Simulation summary

HSE06 on r2SCAN+rVV10 geometries run on polar o-Hf₀.₅Zr₀.₅O₂ co-doped with cation-site Sc (3.12%) and anion-site F (1.56%), 0 GPa, Zr₁₆Hf₁₅ScO₆₃F quasirandom supercell, single configuration (remark: not checked against measurements) finished: computed Eg (counting any defect levels) = 5.69 eV
PBEsol on HSE06 geometries run on hexagonal lanthanum(III) oxide, Hf_La–Hf_La, charge +1, spin 1/2, about C1 symmetry, nucleus: O with 1 Hf at 2.05 Å and 3 La at 2.39 to 2.46 Å, 2.05 Å from the atom with the most spin, mean of 2 alike (remark: this charge is never the stable one) finished: ¹⁷O hyperfine coupling (Axx + Ayy + Azz)/3 = -1.59 MHz, electron–nuclear dipolar coupling constant T for ¹⁷O (A∥ = A_iso + 2T) = -3.56 MHz, Voronoi atomic spin population ρ = 0.058 electrons
rev-vdW-DF2 run on dissociation of adsorbed SiH₂I₂ into adsorbed SiHI₂ and H on Si/Ti-terminated C54 TiSi₂(131) (a < b < c setting) (remark: this method missed its lab check; an adsorbate has partly split; it probably has a faster way to split) finished: energy barrier for the surface reaction from the adsorbed initial state = 0.33 eV
HSE06 on r2SCAN geometries run on a-GaZnO (Ga:Zn = 5:1), Ga atom (bonded to 5 O; 3.85 Å from the defect) at an O vacancy (charge 0; the missing O was bonded to 3 Ga; nearest metals Ga at 1.5 Å, Ga at 1.7 Å, Ga at 2.9 Å, Ga at 3.0 Å and Zn at 3.5 Å) (remark: such values missed their lab check; a learned potential made the glass) finished: NQCC C_Q for Ga-71 = 13.1 MHz
r2SCAN+rVV10//rev-vdW-DF2 run on reaction N2H4* → 2 NH2* on Rh(211) precovered with 1.7 hfac per nm², 1.78 nm² cell, hfac: hexafluoroacetylacetonate (remark: the same calculation in rev-vdW-DF2 missed its lab check on clean surfaces' barriers; the layer has a lower arrangement that the search missed; the search may have missed a lower arrangement of the layer; the slab's lower magnetic state isn't used; the clean surface's cell may differ in width) finished: TS energy shift, covered minus clean surface, gas-referenced = -0.38 eV
RPBE//r2SCAN+rVV10 run on otherwise clean InP(001)-2×4, mixed-dimer model, reaction AsH2C(CH3)3(g) + Cl* → AsHC(CH3)3* + HCl(g) (exchange with a surface group; the molecule's H atom bonds to the surface group's Cl atom, and the rest of the molecule stays on the surface) at a surface In atom, with H bound to one P next to the site, in a cell of 2.77 nm² (remark: not checked against measurements; a higher saddle may lie on the way; the barrier may be largely the molecule's release from another site) finished: barrier height ΔE‡ referenced to the adsorbed reactant state = 1.59 eV, energy of the transition state with respect to the infinitely separated reactants = 1.61 eV, ΔE‡_rev (adsorbed products → TS) = 0.15 eV, overall Ea (max. rise from any state to a later state, incl. desorption) = 1.61 eV
ωB97M-V/SMD//B3LYP-D4 with no outer waters run on aqueous [NbO(C10H13N2O8)(H2O)], distorted pentagonal bipyramidal, singlet, ligand bound by 2 amine N and 3 carboxyl O, protonated at carboxyl O; ligand, in any protonation state: ethylenediaminetetraacetate finished: Nb partial atomic charge (IAO) = 1.76 e, intrinsic atomic orbital charge on the ethylenediaminetetraacetate ligand = -1.37 e, O(oxo) IAO charge = -0.64 e, intrinsic atomic orbital (IAO) charge of the aqua ligand = 0.24 e, intrinsic atomic orbital (IAO) charge of the most positive hydrogen = 0.452 e
HSE06 run on α-Al2O3 [R-3c], Hf on Al's site next to Hf on Al's site, charge +1, spin 1/2, about D3 symmetry, nucleus: Al with 6 O at 1.83 to 2.00 Å, 3.51 Å from the atom with the most spin, mean of 6 alike (remark: the isotropic part lacks core polarization) finished: isotropic component of the aluminum-27 hyperfine interaction = 2.14 MHz, ²⁷Al anisotropic hyperfine constant b (A∥ = a + 2b) = 0.37 MHz
G0W0@ωB97X-D3(BJ)//ωB97X-D3(BJ) run on gaseous OsBr, name: osmium monobromide (remark: not checked against measurements) finished: EB of occupied level 1 (numbered from the HOMO, degenerate levels grouped) = 7.7 eV, EB of occupied level 2 (numbered from the HOMO, degenerate levels grouped) = 7.7 eV, EB of occupied level 3 (numbered from the HOMO, degenerate levels grouped) = 9.1 eV, EB of occupied level 4 (numbered from the HOMO, degenerate levels grouped) = 9.1 eV, EB of occupied level 5 (numbered from the HOMO, degenerate levels grouped) = 9.3 eV, EB of occupied level 6 (numbered from the HOMO, degenerate levels grouped) = 9.8 eV
r²SCAN run on amorphous In-Ga-Zn-O (In:Ga:Zn = 3:2:1), O atom (bonded to 1 In and 2 Ga at 1.83 to 2.09 Å), quenched structure 3, no defects (remark: such values missed their lab check; a learned potential made the glass) finished: ¹⁷O quadrupole coupling C_Q (eQV_zz/h) = 4.39 MHz, electric field gradient asymmetry parameter = 0.54
r2SCAN+rVV10 run on otherwise H-covered Ge(110), reaction In(CH3)3(g) → In(CH3)2* + CH3* (dissociative adsorption) at two bonded surface atoms (bare Ge and bare Ge), 1.36 nm² cell finished: difference in zero-point energy between the transition state and the adsorbed state = 0.00 eV, difference in zero-point energy between the transition state and the separated reactants = 0.00 eV, zero-point vibrational contribution to ΔE_ads in the pre-reaction state = 0.00 eV, change in zero-point energy from the separated reactants to the product = 0.06 eV
HSE06 run on α-quartz SiO2 [P3221], S on O's site next to interstitial O, charge +1, spin 1/2, about C1 symmetry, nucleus: S with 1 O at 1.57 Å and 1 Si at 2.17 Å, part of the defect and with the most spin finished: Voronoi atomic spin population ρ = 0.684 electrons, s-projected spin magnetization within the atom's PAW sphere = 0.014 electrons, local p-channel spin population (PAW-sphere projection) = 0.436 electrons, atomic d spin population ρd (PAW sphere) = 0.005 electrons